{"compound": "Cd2Zn3STe4 (11-20) surface", "space_group": "R3m, No. 160", "system": "film thickness 6.5 Å", "method": "r2SCAN+rVV10", "ionization potential (IP) [eV]": 5.63}